First-principles data

orthorhombic TiHfB4 (No. 47) by hybrid DFT (HSE06) (remark: without LO-TO splitting) -> highest optical phonon frequency at Γ 928 cm-1
tetragonal Zn2RhTa (No. 99) by DFT (PBEsol) (remark: without LO-TO splitting) -> highest optical phonon frequency at Γ 201 cm-1